According to r2SCAN+rVV10, the etch step H(g) → H (on the site's neighbour Si), with the surface's Ge-Si parted (the first reaction of H• near the Si-Si back bond of (*GeF)(*Si)2SiF) on Si0.5Ge0.5(100)(2×1) with two F per dimer (one on each atom) (near the site: one Si that starts bonded to Si at 2.35, Ge at 2.40, Ge at 2.40 and Ge at 2.40 Å, 1.22 nm² cell) (remark: one random arrangement of the alloy) has a length of the new Si-H bond in the product of 1.51 Å.